We ran DD-RSH-CAM on nickel at an interstitial site (Ni_i) in cubic Y2O3 (Ia-3) (remark: a lower state may be missing; a charge may not be stable; the carriers may be the host's own; a further charge may be stable; this method missed its lab check) and found that its lowest stable charge is -3 e.
When a substitutional gold impurity at the molybdenum site (Au_Mo) in rhombohedral MoS2 is calculated with DD-RSH-CAM (remark: a charge may not be stable), the lowest stable charge is -2 e.
When a substitutional bismuth impurity at the selenium site (Bi_Se) in orthorhombic Sb2Se3 (4c site, 3-fold coordinated by antimony, average site–Sb distance 2.87 Å) is calculated with HSE06 hybrid DFT (remark: not checked against measurements), the lowest stable charge is -1 e.
When Hf on La's site in cubic La2O3 (Ia-3) (on the 8a site with 6 O neighbours at a mean 2.45 Å) is calculated with r²SCAN with HSE06 band edges (remark: a further charge may be stable; this method missed its lab check), the lowest stable charge is 0.00 e.